We ran ωB97M-V/SMD//B3LYP-D4 on the first activated complex formed as H3PO4 splits the tungsten–oxygen bond of WO2(OH)-OWO2OH (a cluster mimicking WO3) in aqueous solution (2 further explicit waters, etchant at 1 mol/L, a path on which the metal first binds the new group; at this point: W-O forms) and found that its W–O(leaving group) Wiberg bond index is 0.96, its IAO net charge q(W) of the central atom is 2.14 e, its partial charge on the leaving oxygen from intrinsic atomic orbital analysis is -0.81 e and its W-O Wiberg bond order (forming bond) is 0.04.
We ran ωB97M-V/SMD//B3LYP-D4 on TS2 for W–O bond cleavage in WO2(OH)-OWO2OH (WO3 cluster model) by aqueous HF2⁻ (2 further explicit waters, etchant at 1 mol/L, a path on which the metal first binds the new group; at this point: W-F forms and H transfer) and found that its W–O(leaving group) Wiberg bond index is 0.62, its IAO net charge q(W) of the central atom is 2.11 e, its partial charge on the leaving oxygen from intrinsic atomic orbital analysis is -0.82 e and its W-F Wiberg bond order (forming bond) is 0.16.